Within PBEsol on r2SCAN geometries, dissolved Na in TaSi2 in P6222 (rich limits set by the pure elements or spontaneous vacancies, ignoring other compounds) (remark: the same calculation in r2SCAN missed its lab check) is found to have an equilibrium activation energy for diffusion by the Si vacancy mechanism, relative to its most stable site (Ta-rich limit) of 2.35 eV and an equilibrium activation energy for diffusion by the Si vacancy mechanism, relative to its most stable site (Si-rich limit) of 4.51 eV.